When Hg substituting for In in Ir3InB in R-3m (on 1 of 7 sublattice sites) is calculated with HSE (remark: doubtful: it includes the strain energy of another functional's geometry), the substitution energy is 1.46 eV.

When Ru substituting for Hf in 1T-HfTe2 (on 1 of 9 sublattice sites) is calculated with SOGGA (remark: doubtful: it includes the strain energy of another functional's geometry), the substitution energy is 2.32 eV.